Computed values

| Compound | Symmetry | System | Theory | Cell volume per atom [Å³/atom] |
|---|---|---|---|---|
| corundum-type Ir₂O₃ | - | - | PBEsol | 10.8 |
| HfWMo₂Te₈ | C2 | - | rVV10 | 27.6 |
| RbBrF₂ | P6₃/mmc | - | r²SCAN | 27.0 |
| Mg₂ScSn | P4/mmm | pressure: 6 GPa | HSE06 | 19.9 |
| IrRh₇ | Fm-3m | - | HISS | 13.4 |
| PbSn₂ZnS₄ | Cm | - | PBEsol | 24.0 |
| Zn5S2Se3 | Imm2 | - | Stillinger-Weber (force field) | 21.7 |
| Zr₄IrGa | I422 | - | HSE12s | 20.0 |